DFT results

## face-centered cubic Ni (111) surface, d$_{slab}$ = 14.0 Å
r²SCAN results
remark: doubtful: it includes the strain energy of another functional's geometry
surface energy per unit area: 2.1 J/m2
measured: Ni (Fm-3m): mean surface energy = 1.9 J/m² (solid-vapour, near melting point)

## HfZr$_{2}$CN$_{2}$ (110) surface in I4/mmm, d$_{slab}$ = 9.1 Å
r2SCAN+D3(BJ) results
surface energy per unit area: 2.0 J/m2

## NbW3Mo2 in P4/mmm, (101) surface, 12.0 Å film
PET-OMat-S (machine-learned potential) results
surface energy per unit area: 3.3 J/m2

## Y2GaTe in Cmcm, (001) surface, 4.1 Å film
HSE results
remark: doubtful: it includes the strain energy of another functional's geometry
surface energy per unit area: 1.0 J/m2

## TiCo$_{3}$ (100) surface in I4/mmm, d$_{slab}$ = 7.1 Å
WC results
remark: doubtful: it includes the strain energy of another functional's geometry
surface energy per unit area: 3.0 J/m2

## YRu$_{2}$GeSi (100) surface in I4mm, d$_{slab}$ = 8.3 Å
r²SCAN results
surface energy per unit area: 2.2 J/m2

## Y$_{3}$Ru$_{2}$Ge$_{4}$ (010) surface in C2/m, d$_{slab}$ = 8.6 Å
HSE results
remark: doubtful: it includes the strain energy of another functional's geometry
surface energy per unit area: 1.6 J/m2

## Na$_{2}$UO$_{4}$ (100) surface in Pbam, d$_{slab}$ = 5.7 Å
r²SCAN results
surface energy per unit area: 0.6 J/m2

## CdZnO2 in Pna21, (100) surface, 5.9 Å film
GGA-PBEsol results
surface energy per unit area: 0.8 J/m2

## Ti$_{4}$Nb$_{4}$Ir (100) surface in I4/mmm, d$_{slab}$ = 9.6 Å
DFT-LDA results
remark: doubtful: it includes the strain energy of another functional's geometry
surface energy per unit area: 2.4 J/m2

## Hf$_{4}$CN$_{3}$ (10$\bar{1}$0) surface in P$\bar{3}$m1, d$_{slab}$ = 10.9 Å
GGA-PBEsol results
surface energy per unit area: 2.6 J/m2

## Cr$_{2}$Al (10$\bar{1}$0) surface in P$\bar{3}$m1, d$_{slab}$ = 7.0 Å
HSE results
remark: doubtful: it includes the strain energy of another functional's geometry
surface energy per unit area: 3.6 J/m2